Computed values

| Compound | Symmetry | System | Method | E<sub>strain</sub> [meV per atom] | Uniaxial stress (+ tensile, − compressive) [GPa] |
|---|---|---|---|---|---|
| trigonal Mo2 W1 | P-3m1 | +1.5% uniaxial strain along [0001] | PET-OMat-S (machine-learned potential) | 3.067 | 4.028 |